First-principles data

According to r2SCAN, Ag<sub>2</sub>Nb<sub>4</sub>O<sub>11</sub> (space group Cc, No. 9) has an electron density of states mass of 3.0 m_e, an effective density of conduction states at 300 K of 1.3e+20 per cm³, a distance to the next conduction band of 0.04 eV, a hole mass of 8.7 m_e, a hole density of states mass of 10 m_e and an effective density of valence states at 300 K of 8.5e+20 per cm³.

At the r2SCAN level, La2PdGa10 (space group I4/mmm) shows a volume of 20 Å³ per atom.